Simulation summary

When the band of the bend of NH bonded to C and Hf (the lower in wavenumber of 2 such; one mode per cell) at the reacting site after the step O-HfCl3* + MeNH2 → O-HfCl2(NHMe)* + HCl (earlier: HfCl4 binds at O-H and loses Cl as HCl) on α-cristobalite SiO₂(101) surface with 4.9 single silanol groups per nm² (1.6 nm² cell) is calculated with r²SCAN+rVV10 (remark: such values missed their lab check in r2SCAN+rVV10; the product may have lower forms; less sure, as it couples to atoms that were held), the harmonic frequency is 551 cm⁻¹ and the harmonic wavenumber after deuteration (H → D) is 420 cm⁻¹.